Simulation summary

We ran r2SCAN molecular dynamics on one impact of a neutral 5 eV F atom on free sheet of graphene (incident along the normal, aimed at a point 0.1 Å from the highest C atom, on a line that passes 0.10 Å from C at the top and 1.36 Å from C at the top, slab at 0 K, depths below the host's highest atom, negative above it) (remark: the total energy wasn't well conserved; one trajectory, not a mean) and found that its kinetic energy (KE) of the bombarding particle after 1.1 fs is 6.30 eV, its kinetic energy (KE) of the bombarding particle after 8.9 fs is 6.54 eV, its kinetic energy (KE) of the bombarding particle after 16.7 fs is 6.22 eV, its kinetic energy (KE) of the bombarding particle after 24.7 fs is 0.55 eV, its kinetic energy (KE) of the bombarding particle after 32.6 fs is 0.66 eV and its kinetic energy (KE) of the bombarding particle after 53 fs is 1.08 eV.

When one impact of a neutral 35 eV Ar atom on reconstructed amorphous Al2O3 with F (incident along the normal, aimed at a point 0.1 Å from the middle of the widest gap between the top atoms, trajectory axis 0.39 Å from Al sitting 1.4 Å below the top and 1.55 Å from O sitting 0.9 Å below the top, slab temperature 0 K, depth below the host's uppermost atom (above it counts as negative)) is calculated with r2SCAN molecular dynamics (remark: one trajectory, not a mean; a learned potential made the glass), the kinetic energy (KE) of the bombarding particle after 1 fs is 35.03 eV, the kinetic energy (KE) of the bombarding particle after 6 fs is 35.02 eV, the kinetic energy (KE) of the bombarding particle after 11 fs is 34.56 eV, the kinetic energy (KE) of the bombarding particle after 16 fs is 31.44 eV, the kinetic energy (KE) of the bombarding particle after 22.4 fs is 10.23 eV and the kinetic energy (KE) of the bombarding particle after 43.4 fs is 1.54 eV.

When one impact of a neutral 5 eV F atom on m-HfO2(-111) fluorinated to 18.3 F atoms/nm² (polar angle 0°, aim 0.1 Å from highest Hf, trajectory clearing F at 1.8 Å above the top by 0.54 Å and Hf at the top by 0.10 Å, T_slab = 0 K, depth origin at the host's highest atom, positive downward) is calculated with r2SCAN molecular dynamics (remark: the total energy wasn't well conserved; one trajectory, not a mean), the kinetic energy (KE) of the bombarding particle after 1.3 fs is 5.02 eV, the kinetic energy (KE) of the bombarding particle after 10.1 fs is 5.06 eV, the kinetic energy (KE) of the bombarding particle after 19 fs is 3.98 eV, the kinetic energy (KE) of the bombarding particle after 23.7 fs is 1.99 eV, the kinetic energy (KE) of the bombarding particle after 35.1 fs is 1.14 eV and the kinetic energy (KE) of the bombarding particle after 54.6 fs is 1.11 eV.

We ran r2SCAN molecular dynamics on one impact of a neutral 4 eV Xe atom on Pt(111) without adsorbates (incidence angle 45° from the surface normal, impact parameters 0.89 and 1.11 Å to two top-layer Pt atoms, slab at 0 K, depth measured from the topmost host atom, positive inward) (remark: one trajectory, not a mean) and found that its kinetic energy (KE) of the bombarding particle after 1.3 fs is 4.06 eV, its kinetic energy (KE) of the bombarding particle after 27.2 fs is 4.10 eV, its kinetic energy (KE) of the bombarding particle after 53.6 fs is 4.12 eV, its kinetic energy (KE) of the bombarding particle after 80.1 fs is 4.03 eV, its kinetic energy (KE) of the bombarding particle after 107.2 fs is 3.65 eV and its kinetic energy (KE) of the bombarding particle after 136.4 fs is 2.43 eV.

When one impact of a neutral 25 eV Xe atom on amorphous SiO2 covered with Si-CH3 at 4.1 per 100 Å² (along the normal, aimed 0.1 Å from the highest Si atom, closest distance of the line 1.28 Å to H 1.7 Å above the top and 1.40 Å to C 0.8 Å above the top, with the slab at 0 K, depths taken from the host's highest atom, positive beneath, negative above) is calculated with r2SCAN molecular dynamics (remark: the total energy wasn't well conserved; one trajectory, not a mean; a learned potential made the glass), the kinetic energy (KE) of the bombarding particle after 1.3 fs is 25.01 eV, the kinetic energy (KE) of the bombarding particle after 11.8 fs is 24.94 eV, the kinetic energy (KE) of the bombarding particle after 22.3 fs is 24.49 eV, the kinetic energy (KE) of the bombarding particle after 32.8 fs is 23.11 eV, the kinetic energy (KE) of the bombarding particle after 44.8 fs is 20.29 eV and the kinetic energy (KE) of the bombarding particle after 56.8 fs is 15.02 eV.

When one impact of a neutral 25 eV Ar atom on β-Si3N4(0001) with 6.0 NH2 and 6.0 NH per nm², after adding 2.7 HCl per nm² (incident along the normal, aimed at a point 0.1 Å from the highest Si atom, on a line that passes 1.66 Å from H 4.3 Å above the top and 1.73 Å from N 3.3 Å above the top, slab at 0 K, at the moment of the greatest force on the projectile) is calculated with r2SCAN molecular dynamics (remark: the total energy wasn't well conserved; one trajectory, not a mean), the projectile kinetic energy is 11.08 eV.

We ran r2SCAN molecular dynamics on one impact of a neutral 35 eV Ar atom on bare a-InGaZnO4 surface (incident along the normal, aimed at a point 0.1 Å from the middle of the widest gap between the top atoms, trajectory axis 1.13 Å from O sitting 1.8 Å below the top and 1.83 Å from Zn sitting 2.4 Å below the top, slab temperature 0 K, depth below the host's uppermost atom (above it counts as negative)) (remark: one trajectory, not a mean; a learned potential made the glass) and found that its kinetic energy (KE) of the bombarding particle after 35.4 fs is 16.06 eV, its kinetic energy (KE) of the bombarding particle after 42.7 fs is 16.18 eV, its kinetic energy (KE) of the bombarding particle after 65.2 fs is 1.21 eV, its kinetic energy (KE) of the bombarding particle after 83.4 fs is 2.88 eV, its kinetic energy (KE) of the bombarding particle after 181.5 fs is 0.69 eV and its kinetic energy (KE) of the bombarding particle after 261.7 fs is 1.80 eV.

When one impact of a neutral 50 eV Ar atom on bare Mo(110) (incident at 55° from the normal, on a line that passes 1.26 Å from Mo at the top and 1.00 Å from Mo at the top, slab at 0 K, depths below the host's highest atom, negative above it) is calculated with r2SCAN molecular dynamics (remark: one trajectory, not a mean), the kinetic energy (KE) of the bombarding particle after 26 fs is 47.79 eV, the kinetic energy (KE) of the bombarding particle after 30.4 fs is 42.96 eV, the kinetic energy (KE) of the bombarding particle after 40.1 fs is 34.95 eV, the kinetic energy (KE) of the bombarding particle after 45.5 fs is 22.02 eV, the kinetic energy (KE) of the bombarding particle after 51.7 fs is 27.10 eV and the kinetic energy (KE) of the bombarding particle after 68.1 fs is 30.13 eV.

We ran r2SCAN molecular dynamics on one impact of a neutral 25 eV Kr atom on Ru(0001) without adsorbates (perpendicular impact on a slab at 0 K, lateral offsets of 0.77 Å from an uppermost Ru and 1.30 Å from Ru lying 2.0 Å below the top, depth positive below the highest host atom) (remark: one trajectory, not a mean) and found that its kinetic energy (KE) of the bombarding particle after 53.8 fs is 3.76 eV, its kinetic energy (KE) of the bombarding particle after 78 fs is 3.43 eV, its kinetic energy (KE) of the bombarding particle after 97.4 fs is 4.56 eV, its kinetic energy (KE) of the bombarding particle after 117.1 fs is 4.94 eV, its kinetic energy (KE) of the bombarding particle after 155.4 fs is 5.03 eV and its kinetic energy (KE) of the bombarding particle after 174.5 fs is 5.01 eV.

When one impact of a neutral 25 eV Ar atom on clean Ge(100)-p(2×2) with buckled dimers (at normal incidence, aiming point 0.1 Å from the highest Ge atom, line of incidence 0.10 Å from surface Ge and 1.87 Å from Ge at a depth of 1.6 Å, substrate at 0 K, depths relative to the highest substrate atom, positive into the substrate) is calculated with r2SCAN molecular dynamics (remark: one trajectory, not a mean), the kinetic energy (KE) of the bombarding particle after 54.9 fs is 1.88 eV and the kinetic energy (KE) of the bombarding particle after 74.8 fs is 1.91 eV.

When one impact of a neutral 5 eV F atom on bare TiN(100) (incident along the normal, aimed at a point 0.1 Å from the highest Ti atom, on a line that passes 0.10 Å from Ti 0.2 Å below the top and 0.10 Å from N 2.2 Å below the top, slab at 0 K, depths below the host's highest atom, negative above it) is calculated with r2SCAN molecular dynamics (remark: the total energy wasn't well conserved; one trajectory, not a mean), the kinetic energy (KE) of the bombarding particle after 1 fs is 7.94 eV, the kinetic energy (KE) of the bombarding particle after 7.9 fs is 8.97 eV, the kinetic energy (KE) of the bombarding particle after 14.3 fs is 9.60 eV, the kinetic energy (KE) of the bombarding particle after 20.6 fs is 0.39 eV, the kinetic energy (KE) of the bombarding particle after 25.7 fs is 3.74 eV and the kinetic energy (KE) of the bombarding particle after 35.4 fs is 3.96 eV.

When one impact of a neutral 50 eV Ar atom on Si0.5Ge0.5(100)-(2×1), with one Cl on each dimer atom (incident at 75° from the normal, on a line that passes 1.85 Å from Cl 1.9 Å above the top and 1.08 Å from Cl 2.0 Å above the top, slab at 0 K, depths below the host's highest atom, negative above it) is calculated with r2SCAN molecular dynamics (remark: one trajectory, not a mean), the kinetic energy (KE) of the bombarding particle after 0.8 fs is 50.02 eV, the kinetic energy (KE) of the bombarding particle after 5 fs is 50.04 eV, the kinetic energy (KE) of the bombarding particle after 9.2 fs is 50.04 eV, the kinetic energy (KE) of the bombarding particle after 13.4 fs is 50.05 eV, the kinetic energy (KE) of the bombarding particle after 17.6 fs is 50.09 eV and the kinetic energy (KE) of the bombarding particle after 21.7 fs is 50.14 eV.